First-principles data

Task: estimate the RPA@r2SCAN result for Ca2Pd2AsP in Cm.
Answer: CaPdAs–CaPdP mixing energy (P6̄m2 endmembers as reference) 4.542 meV per atom